{"formula": "monoclinic Ta2WMo2", "sg": "C2/m", "xc": "AM05", "mean density of states in a window of roughly ±0.2 eV centred on E_F [states/eV per atom]": 0.494}
{"formula": "Cd4Se3Te", "sg": "Pmm2", "xc": "Stillinger-Weber (force field)", "volume per atom [Å3/atom]": 29}
{"formula": "tetragonal CuCr2S4", "sg": "I41/amd", "case": "Pt_Cr center, substitution level 1/8", "xc": "PBEsol", "substitution energy E_sub [eV]": 0.8}
{"formula": "orthorhombic TaW3 (010)", "sg": "Cmmm", "case": "slab thickness = 9.0 Å", "xc": "PBEsol", "average nearest-neighbor distance [Å]": 2.704, "z_max − z_min of the slab's atomic positions [Å]": 6.880, "smallest interatomic separation [Å]": 2.674}
{"formula": "hexagonal ZrNbN2 (11-20)", "sg": "P-6m2", "case": "slab thickness = 7.7 Å", "xc": "MACE-MPA-0 (machine-learned potential)", "surface energy σ [J m-2]": 2.0}
{"formula": "tetragonal ZrO2 (100)", "case": "slab thickness = 10.7 Å", "xc": "HSE06@PBE", "E_vac − E_CBM [eV]": 1.4, "observed": "ZrO2 (phase not stated): electron affinity = 2.07 eV"}
{"formula": "MoSTe", "case": "P_S center in a sheet, P doping level: 14.3%", "xc": "HSE06", "remark": "doubtful", "VBM depth below vacuum [eV]": 4.7}
{"formula": "eta2-AlCu", "sg": "C2/m", "case": "neutral Al-on-Cu antisite (site 1 of 3), 30-atom cell", "xc": "r2SCAN", "mean density of states in a window of roughly ±0.4 eV centred on E_F [states/eV per atom]": 0.211}
{"formula": "FeCoTe2", "sg": "P-4m2", "case": "sheet, 3 layers", "xc": "r2SCAN", "remark": "doubtful", "mean density of states in a window of roughly ±0.2 eV centred on E_F [states/eV per atom]": 0.627}
{"formula": "tetragonal YRu2Si2", "sg": "I4/mmm", "case": "Hf_Y center, substitution level 1/5", "xc": "LAK", "remark": "doubtful: it includes the strain energy of another functional's geometry", "substitution energy E_sub [eV]": 1.0}
{"formula": "trigonal Li3LaCSe (11-20)", "sg": "P3m1", "case": "slab thickness = 4.0 Å", "xc": "PBE", "VBM depth below vacuum [eV]": 2.9}
{"formula": "CrP", "case": "slab cut parallel to the (100) plane, approx. thickness 8 Å, Sb instead of the outermost P", "xc": "PBE", "mean density of states in a window of roughly ±0.2 eV centred on E_F [states/eV per atom]": 1.082, "spin polarization P close to the Fermi level [%]": -0.40, "maximum local spin moment [μB]": 0.418}